First-principles data

ordered CdTe₀.₇₅Se₀.₂₅ in #215, neutral missing cadmium atom, 32-atom cell, chemical potentials of the pure elements | PBEsol (remark: doubtful) | defect formation energy: 2.36 eV
AuSn2 in Fm-3m, neutral Sn vacancy, 24-atom cell, Sn-rich | PBEsol | defect formation energy: 0.22 eV
zirconium titanium cobalt silicide (ZrTiCoSi₂) in #119, neutral missing cobalt atom, 25-atom cell, chemical potentials of the pure elements | r²SCAN (remark: doubtful: it includes the strain energy of another functional's geometry) | defect formation energy: 2.10 eV
HfZr3O8 in I-42m, neutral H interstitial, 24-atom cell, from the pure elements | PBE (remark: doubtful: it includes the strain energy of another functional's geometry) | defect formation energy: 2.98 eV
In3Al3P4As2 in Cm, neutral Al-on-In antisite (next to 4 P), 36-atom cell, from the pure elements | revTPSS (remark: doubtful: it includes the strain energy of another functional's geometry) | defect formation energy: -0.91 eV
spinel MgCo₂O₄, neutral missing oxygen atom, 28-atom cell, chemical potentials of the pure elements | r²SCAN | defect formation energy: 4.49 eV
Si₂CGe in #25, neutral missing germanium atom, 32-atom cell, chemical potentials of the pure elements | LDA (remark: doubtful: it includes the strain energy of another functional's geometry) | defect formation energy: 0.95 eV
GaAlNAs in #156, neutral missing aluminum atom, 36-atom cell, chemical potentials of the pure elements | LDA (remark: doubtful: it includes the strain energy of another functional's geometry) | defect formation energy: 0.91 eV
ZnAl2O4 spinel in Fd-3m, neutral Al vacancy, 28-atom cell, from the pure elements | MACE-MPA-0 (machine-learned potential) | defect formation energy: 11.52 eV
tungsten molybdenum rhenium sulfide (W₂MoReS₈) in #25, neutral interstitial molybdenum, 24-atom cell, chemical potentials of the pure elements | optB88-vdW (remark: doubtful: it includes the strain energy of another functional's geometry) | defect formation energy: 2.20 eV
ordered SnSe₀.₅S₁.₅, neutral missing selenium atom in a sheet, 36-atom cell, chemical potentials of the pure elements | PBEsol (remark: doubtful: it includes the strain energy of another functional's geometry) | defect formation energy: 1.89 eV
NbW3S7Se in Pm, neutral S vacancy (site 1 of 7), 24-atom cell, from the pure elements | optB88-vdW (remark: doubtful: it includes the strain energy of another functional's geometry) | defect formation energy: 3.17 eV
Ga-Al-Bi compound Ga₂AlBi₃ in #156, neutral bismuth antisite on the gallium site (site 2 of 2), 24-atom cell, chemical potentials of the pure elements | SevenNet-0 (machine-learned potential) | defect formation energy: 0.36 eV
ordered Sn₀.₂Si₀.₈C in #156, neutral silicon antisite on the carbon site (site 4 of 5), 40-atom cell, chemical potentials of the pure elements | PET-OMat-S (machine-learned potential) | defect formation energy: 3.35 eV
zirconium niobium oxide (ZrNbO₄) in #115, neutral missing zirconium atom, 24-atom cell, chemical potentials of the pure elements | PBEsol | defect formation energy: 4.71 eV
ScAlCO in #186, neutral hydrogen in an interstitial position, 32-atom cell, chemical potentials of the pure elements | PBEsol | defect formation energy: 0.87 eV
rubidium lanthanum sulfide (RbLaS₂) in #166, neutral missing sulfur atom, referenced to the elemental phases, 28 atoms per supercell, biaxial ε_∥ = -2% in (0001) | SevenNet-0 (machine-learned potential) | defect formation energy: 3.42 eV
Ga₂InP₂As in #8, neutral missing gallium atom, 30-atom cell, chemical potentials of the pure elements | PBEsol+D3(BJ) (remark: doubtful: it includes the strain energy of another functional's geometry) | defect formation energy: 3.87 eV
In5GaN6 in P3m1, neutral N vacancy (site 6 of 6), 36-atom cell, from the pure elements | MACE-MPA-0 (machine-learned potential) | defect formation energy: 1.14 eV
gallium arsenide (GaAs) in #156, neutral gallium antisite on the arsenic site, 36-site supercell, μ_Ga at the Ga-rich limit | MACE-MPA-0 (machine-learned potential) | defect formation energy: 0.63 eV
ordered Hf₀.₇₅Zr₀.₂₅O₂ in #121, neutral interstitial hafnium, 24-atom cell, chemical potentials of the pure elements | AM05 (remark: doubtful: it includes the strain energy of another functional's geometry) | defect formation energy: 3.62 eV
GaSe in P-6m2, neutral Ga vacancy (site 1 of 2), under -0.75% of biaxial strain in the (0001) plane, 32-atom cell, Se-rich | PBE+D3 (remark: doubtful: it includes the strain energy of another functional's geometry) | defect formation energy: 1.52 eV
ordered InSe₀.₅S₀.₅ in #160, neutral sulfur antisite on the selenium site, 28-atom cell, chemical potentials of the pure elements | LDA (remark: doubtful: it includes the strain energy of another functional's geometry) | defect formation energy: -0.22 eV
lanthanum iridium germanide (LaIr₃Ge₂) in #191, neutral missing germanium atom, 36-atom cell, chemical potentials of the pure elements | PBEsol | defect formation energy: 2.46 eV